initially bare amorphous Al2O3 slab with 0.9 O/nm² removed and 2 Br added in place of each, 1.11 nm² cell by r2SCAN+rVV10 (remark: a rebuilt layer, which a real surface needn't reach; one patch of a glass that a learned potential made) → vacuum-level shift ΔE_vac from the unmodified surface, with the slab-interior potential as reference 0.64 eV
Ge(111), with one H on each top Ge atom, after adsorbing 1.6 HCl per nm², 1.25 nm² cell by rev-vdW-DF2//r2SCAN+rVV10 (remark: a rebuilt layer, which a real surface needn't reach; r2SCAN+rVV10 missed its lab check on level shifts) → vacuum-level shift ΔE_vac from the unmodified surface, with the slab-interior potential as reference 0.70 eV